Relaxed structures from a DFT study of the reaction MoO2Br2* → MoOBr2* + O* on Si-terminated Mo3Si(110) precovered with 7.4 Cl per nm²

They can include metastable forms and reference structures, such as a clean host or a free molecule. Learned potentials proposed many of the starting structures, and made any amorphous part.

A slab (Cl10Mo48Si24), relaxed in rev-vdW-DF2 with the first 32 atoms held:
82
Lattice="11.9807 0 0 -3.9936 11.2955 0 0 0 22.5" pbc="T T F"
Si 5.99 0 6
Si 9.984 1.412 6
Si 1.997 2.824 6
Si 5.99 4.236 6
Si -1.997 5.648 6
Si 1.997 7.06 6
Si 5.99 8.472 6
Si -1.997 9.884 6
Mo 0.499 0.706 6.865
Mo 3.494 0.706 6.865
Mo -0.499 3.53 6.865
Mo 8.486 3.53 6.865
Mo 4.493 6.354 6.865
Mo 7.488 6.354 6.865
Mo 0.499 9.178 6.865
Mo 3.494 9.178 6.865
Mo 7.987 0.706 7.729
Mo 5.99 2.118 7.729
Mo 3.994 3.53 7.729
Mo 1.997 4.942 7.729
Mo 0 6.354 7.729
Mo -1.997 7.766 7.729
Mo 7.987 9.178 7.729
Mo 5.99 10.589 7.729
Mo 1.498 2.118 8.594
Mo 10.483 2.118 8.594
Mo 6.489 4.942 8.594
Mo 9.485 4.942 8.594
Mo 2.496 7.766 8.594
Mo 5.491 7.766 8.594
Mo -1.498 10.589 8.594
Mo 1.498 10.589 8.594
Si 11.975 0.008 9.424
Si 4 1.406 9.425
Si 7.999 2.818 9.413
Si -0.039 4.239 9.444
Si 3.992 5.63 9.438
Si -0.022 8.443 9.414
Si 4.002 9.896 9.441
Si 7.992 7.067 9.471
Mo 6.561 0.767 10.325
Mo 5.436 3.46 10.302
Mo 2.529 3.58 10.33
Mo 1.43 6.285 10.28
Mo 6.541 9.263 10.341
Mo 9.415 0.631 10.377
Mo -2.542 9.101 10.353
Mo -1.471 6.454 10.465
Mo 1.986 0.713 11.107
Mo 0.002 2.103 11.146
Mo 9.977 3.498 11.122
Mo 7.978 4.942 11.088
Mo 3.953 7.736 11.108
Mo 1.972 9.151 11.121
Mo -0.025 10.574 11.076
Mo 5.993 6.327 11.164
Mo 4.365 2.039 12.026
Mo 7.63 2.294 12.036
Mo 0.517 4.766 12.054
Mo 3.529 4.952 12.093
Mo 7.587 10.717 12.077
Mo 8.381 7.775 12.179
Mo -0.296 8.018 12.188
Mo 4.282 10.403 12.201
Si 5.851 8.444 12.602
Si 1.947 11.277 12.644
Si 5.933 4.191 12.71
Si 2.007 6.918 12.655
Si 10.001 1.431 12.816
Si 10.042 5.466 12.754
Si -1.91 9.988 12.789
Si 2.041 2.823 12.889
Cl 7.233 9.154 14.175
Cl -0.509 4.744 14.349
Cl 8.824 6.416 14.316
Cl 4.977 0.844 14.358
Cl 7.146 3.318 14.379
Cl -0.069 7.992 14.543
Cl 4.15 10.264 14.579
Cl -2.048 10.534 14.814
Cl 10.306 1.558 14.885
Cl 1.911 2.584 14.973
